With r²SCAN+rVV10 with independent particles and HSE06's gap, at 589 nm, we obtain for Cu3TaTe2Se2 in Cmm2, #35 a refractive-index anisotropy Δn at 589 nm (when below the direct energy gap) of 0.186 and a real part of the refractive index at 589 nm (provided the direct gap exceeds the photon energy) of 3.26.

With DFT-r2SCAN, we obtain for delafossite CuAlO2 in R-3m, #166 a computed band-gap energy of 2.25 eV.